When Zn on Si's site next to a vacancy of Si in diamond cubic Si (Fd-3m) (charge -1, spin 1/2, about Cs symmetry, nucleus: Si with 3 Si at 2.36 to 2.40 Å and 1 Zn at 2.72 Å, 4.13 Å from the atom with the most spin, mean of 2 alike) is calculated with DD-PBE0 on HSE06 geometries (remark: rough, as it's sensitive to the k-mesh; the isotropic part lacks core polarization), the isotropic hyperfine constant a(²⁹Si) is -53.1 MHz and the A_dip(²⁹Si) (A∥ = A_iso + 2A_dip) is -4.63 MHz.